formula; symmetry; lab value; functional; result
B1 NaBr; -; a = 5.96 Å (cubic, single crystal), density 3.2 g/cm³ (single crystal, 293 K); DFT-PBE; "lattice constant a 6.022 Å; crystallographic density D_x 3.129 g/cm3; ⟨d_NN⟩ 3.011 Å; minimum first-shell coordination distance d_min of Na 3.011 Å; longest Na–X distance (X = first-shell neighbor) 3.011 Å"
TiBiO₃; #221; -; DFT-PBEsol; "lattice constant a 3.918 Å; crystallographic density D_x 8.414 g/cm3; ⟨d_NN⟩ 2.121 Å; minimum first-shell coordination distance d_min of O 1.959 Å; longest O–X distance (X = first-shell neighbor) 1.959 Å"